Crystal  Symmetry  Functional  Spin polarization near EF [%]  Largest on-site spin moment [μ_B]
Ru3Ga intermetallic  P6_3/mmc  LAK  -23.68  0.961